Computed values

An N atom (bonded to 2 C and Hf) of intact adsorbed HfCp(NMe2)3 on fluorinated monoclinic HfO2(001), with 7.6 bridging F per nm² (coverage 0.95 per nm²) was studied in r2SCAN on r2SCAN+rVV10 geometries (remark: one of several forms of this termination; the surface is metastable, as it has a lower form), where its Bader charge of N (ground state) equals -1.23 e, its Bader charge of N (with the core hole, counting its charge) equals -1.17 e and its adsorbate's gain of Bader electrons with the core hole (which overstates the charge transfer) equals 0.17.
a regular O atom near the interface of Al2O3 on As-terminated In0.5Ga0.5As(001) (1.5 Å into the amorphous Al2O3 from interface 1, the upper As-terminated (001) face of In0.5Ga0.5As against Al2O3, total charge +1, reaction: H in a bond of the channel → H on the interface's O) was studied in r²SCAN (remark: one path at one site in one model; an end point may not be fully relaxed; more than one step, with one saddle converged; the path dips below its start; the reactants have a lower arrangement; not checked against measurements), where its forward barrier equals 0.44 eV.
An ordered monolayer of the carboxylic acid C7H5F9O2 (R-COOH → RCOO* + H*, R = 1H,1H,2H,2H-perfluorohexyl, H* on a surface anion) on bare (101)-oriented anatase TiO2 substrate (surface density 2.58 molecules per nm², 1 in each cell) was studied in BEEF-vdW on rev-vdW-DF2 geometries (remark: not checked against measurements), where its reaction energy per molecule (from the uncoated surface and the gas, negative if favourable) equals -1.45 eV.
Within r²SCAN, a Zn atom (bonded to 4 O and 1 H; to 5 O without the defect; 2.19 Å from the defect) at interstitial H (charge -1; as H on metal; nearest metals Zn at 1.6 Å, In at 1.9 Å, Zn at 2.2 Å, Zn at 3.1 Å and In at 3.2 Å) in amorphous In-Zn oxide (In:Zn = 1:5) (remark: not checked against measurements; a learned potential made the glass; usually not the lowest form at this charge; includes a lasting rearrangement of the glass; without the cell's charged background, about 0.2 eV higher per unit of positive charge; with the core hole its sign may differ) is found to have an initial-state Zn 1s binding-energy shift (relative to its element's mean in the defect-free film) of 0.30 eV and an initial-state Zn 1s binding-energy shift (relative to the same atom without the defect) of 0.34 eV.